[DFT-HSE06] ZnAlAsS [Pmn21]: computed minimum vertical gap between the valence and conduction bands = 2.52 eV, volumetric mass density = 3.86 g/cm^3, energy relative to competing phases = 2 meV atom⁻¹
[DFT-HSE06] SrCoRuO₅ [C2/c]: computed minimum vertical gap between the valence and conduction bands = 1.95 eV
[the study of a molecule's splitting in DFT (r2SCAN, on a path from the gas that only a learned potential relaxed)] Ti₈C₃N₂(221) slab [C2/m] (remark: on (221)): kinetic barrier to dissociative adsorption of H₂ gas with the r2SCAN meta-GGA = 0 eV
[DFT-HSE06] InSiAs [Imm2]: computed E_gap = 1.17 eV
[r2SCAN with spin-orbit coupling] HgCd3Te4 [P-43m]: bandgap computed using r2SCAN with SOC = 0.49 eV [expt.: Cd0.75Hg0.25Te (alloy, F-43m): optical gap = 1.03 eV (film, electrodeposited, annealed at 300 C, optical absorption)]
[r2SCAN+rVV10] Cd₃Te₂S [P3m1]: ΔHf = -0.56 eV per atom
[DFT-r2SCAN] Ti₅Te₄ [I4/m]: total magnetic moment per atom = 0.00 μ_B/atom
[DFT-r2SCAN] ScRh₁₆Pt₇ [Cm]: K0 = 265 GPa
[DFT-HSE06] CuAlSnSe4 [I-4]: computed E_gap = 1.24 eV [expt.: CuAlSnSe4 (tetragonal): band gap = 1.9 eV]
[r2SCAN+rVV10] FeNbSe₃ [P2₁/m]: E_exf = 20.8 meV/Å², E_exf (no vdW term) = 4.54 meV/Å²
[derived from HSE06 and from a hydrogen-like model (on r2SCAN+rVV10's band mass)] TlErTe₂ [R3̄m], Ca dopant on an Er site (remark: 4f levels left out): distance from the dopant's acceptor transition level to the nearer of the VBM and CBM = 0.01 eV
[r2SCAN+rVV10] Sc₆Sb₅Te [C2/m], B interstitial defect: Eb of one added B atom = -2.53 eV, change in cell volume induced by one extra boron atom = 4.4 Å^3, net spin moment change of the simulation cell after inserting one boron atom = 0.00 Bohr magnetons
[DFT-r2SCAN] Ca₂Hf₇O₁₆ [R3̄]: self-trapped electron level depth = 2.28 eV, self-trapping energy EST for electrons = 1.07 eV, depth of the self-trapped electron level on Hf = 2.28 eV
[DFT-r2SCAN] Al₃BN₄ [Cm]: STH level depth = 1.11 eV, self-trapped hole (STH) binding energy = 0.247 eV
[DFT-r2SCAN] Ag₃SbO₄ [P4₁22]: V/N = 13.9 Å^3/atom
[RPBE] Ba₃Pd₂Bi₃(010) slab [Cmcm] (remark: relaxed again to a volume 8% larger than its try's): E_ads(O) from RPBE = -0.20 eV, RPBE-calculated adsorption energy E_ads for CO = -0.54 eV, energy of adsorption of O minus that of CO using the Hammer–Hansen–Nørskov revised PBE (RPBE) functional = 0.34 eV